DFT results

As-vacancy defect close to the Al₂O₃-on-GaAs(001) interface (GaAs termination: Ga), 7.6 Å into the GaAs from interface 1, the upper cation-terminated (001) face of GaAs against Al₂O₃, site bonded to 4 Ga by TASK (remark: one site in one model; one charge is only metastable; the same calculation in HSE06 missed its lab check) -> transition level above valence band of GaAs (+3/+2) -0.22 eV, transition level above valence band of GaAs (+3/+1) -0.43 eV, transition level above valence band of GaAs (+2/+1) -0.65 eV